* ZrNb2Si2C5 (R3m): PET-OMat-S (machine-learned potential) energy of formation 0.08 eV/atom
* monoclinic Ni1 Pt1 Se4 (C2/m), on the lattice of PtNiS4: rVV10 lowest optical phonon at the zone centre (negative if imaginary) 86.74 cm⁻¹
* Ti2Mo2S5Se3 (P3m1), +3.38% shear strain between [11-20] and [1-100]: r2SCAN+D3(BJ) mean distance to the nearest neighbour 2.433 Å, shortest distance from S to its first shell of neighbours 2.382 Å, longest distance from S to its first shell of neighbours 2.448 Å
* orthorhombic Al1 Ga3 P2 Sb2 (Pmm2): GGA-PBEsol (remark: doubtful: the gap is so narrow that the bands may be inverted) mean electron mass 0.06 m_e
* rhombohedral Ag1 Ba1 Ga1 Pd1 (R3m): TPSS volume 24.9 Å³/atom
* rhombohedral As2 Ga7 P3 Sb2 (R3m): HSE mean electron mass 0.09 m_e
* cubic Co3 Nb1 S4 (P-43m): PBEsol+DMFT (remark: not the ground state) largest lasting moment of a d shell in the paramagnet 1.283 μB, largest instantaneous moment of a d shell 1.796 μB
* tetragonal Al3 Ni2 (I4/mmm): HSE density of states within about 0.2 eV of the Fermi level 0.186 states/eV per atom